HSE12s run on Cd5STe4 (I-4m2), (100) surface, 9.0 Å film (remark: doubtful: it includes the strain energy of another functional's geometry) finished: surface energy = 0.3 J/m²
DFT (PBEsol) run on Sr2ZnGa2(010) slab (C2/m, no. 12), 4.7 Å film finished: mean distance to the nearest neighbour = 2.731 Å, distance between the film's outermost nuclei = 3.578 Å, shortest distance between two atoms = 2.354 Å
r2SCAN+D3(BJ)-ATM run on Cs5CuO2Te (P4/mmm, no. 123), cadmium on the copper site (Cd_Cu), 1 in 4 (remark: doubtful: the moment doesn't fit the electron count, so bands are partly filled on this k-mesh) finished: computed widest gap near the Fermi level = 0.563 eV, computed gap between filled and empty levels = 0.000 eV
DFT (r2SCAN) run on FeCoPdNi (P4mm, no. 99), neutral palladium vacancy defect (Vac_Pd), 32-atom cell, from the pure elements (remark: doubtful: it includes the strain energy of another functional's geometry) finished: formation energy = 0.8 eV
DFT (PBEsol) run on Np2Pd2In (P4/mbm, no. 127) (remark: not the ground state) finished: volume = 21 Å³ per atom
DFT (r2SCAN) run on BaGe6 (P2_1/m, no. 11), neutral germanium vacancy defect (Vac_Ge) (site 2 of 3), 28-atom cell, Ba-rich finished: formation energy = 0.2 eV
MS-PBEl run on CsZnInP2 (C2/m, no. 12) finished: hole mass (harmonic mean over directions) = 0.721 m_e
DFT (r2SCAN) run on Ba6RhSb2 (P31m, no. 157), neutral barium vacancy defect (Vac_Ba) (11-fold site), 27-atom cell (remark: doubtful: a label or description may not fit the structure that was computed) finished: density of states within about 0.4 eV of the Fermi level = 0.695 states/eV per atom
HSEsol run on Nb2VMo (Fm-3m, no. 225), neutral antisite niobium on the molybdenum sublattice (Nb_Mo), 32-atom cell finished: density of states within about 0.4 eV of the Fermi level = 1.042 states/eV per atom
MACE-MPA-0 (machine-learned potential) run on SrMg6Al2 (P4/mmm, no. 123), yttrium on the strontium site (Y_Sr), 1 in 4 finished: substitution energy = -0.1 eV
DFT (LDA) run on ordered Ge2.5Si1.5C3 (P1, no. 1), neutral antisite silicon on the carbon sublattice (Si_C) (site 4 of 6), 28-atom cell, from the pure elements (remark: doubtful: it includes the strain energy of another functional's geometry) finished: formation energy = 0.8 eV
PBEsol+D3(BJ) run on CdHg2Zn2S5(11-20) slab (R3m, no. 160), 4.0 Å film finished: computed band gap = 2.3 eV
DFT (PBEsol) run on BaSn2F5I (Pmma, no. 51), sulfur on the fluorine site (S_F) (site 3 of 3), 1 in 20 finished: substitution energy = 5.0 eV
hybrid DFT (HSE06) run on HfTi4C5 (I4/m), (001) surface, 8.7 Å film finished: density of states within about 0.2 eV of the Fermi level = 0.121 states/eV per atom
HSE03+SOC run on ZrNb2CN2 (P-3m1), Hf substituting for Zr, 1 in 4 finished: density of states within about 0.4 eV of the Fermi level = 0.320 states/eV per atom
hybrid DFT (HSE06) run on Mg4NiCu2(0001) slab (R-3m, no. 166), 14.0 Å film finished: density of states within about 0.2 eV of the Fermi level = 0.388 states/eV per atom
AM05 run on Ta5Se2, neutral Ta vacancy (next to 14 Ta) in a sheet, 28-atom cell finished: density of states within about 0.4 eV of the Fermi level = 0.735 states/eV per atom
MS0 run on TiTa3NbC5 (Cm, no. 8), neutral tantalum vacancy defect (Vac_Ta) (site 3 of 3), 30-atom cell, from the pure elements (remark: doubtful: it includes the strain energy of another functional's geometry) finished: formation energy = 4.4 eV
DFT (PBEsol) run on Rb2CrF5 (P4/mmm, no. 123), neutral fluorine self-interstitial (F_i), 32-atom cell, from the pure elements finished: formation energy = -1.5 eV
PET-OMAD-S (machine-learned potential) run on AgCu3Al6 (P3m1, no. 156), zinc on the copper site (Zn_Cu) (site 1 of 3), 1 in 12 finished: substitution energy = 1.0 eV
MS-PBEl run on ordered In0.75Ga0.25P(100) slab (I-42m, no. 121), 5.8 Å film finished: electron affinity = 4.0 eV
r2SCAN+rVV10 run on Y3IrNi2Al3 (P-62m), (10-10) surface, 12.1 Å film finished: surface energy = 1.7 J/m²
hybrid DFT (HSE06) run on CaCo2BP (I4mm, no. 107), manganese on the cobalt site (Mn_Co), 1 in 10 finished: substitution energy = 1.7 eV
hybrid DFT (HSE06) run on Zn2Ge3O8, (100) film, about 10 Å thick (on the ordered crystal's own axes), with Cd for the outermost Zn finished: ionization potential = 5.8 eV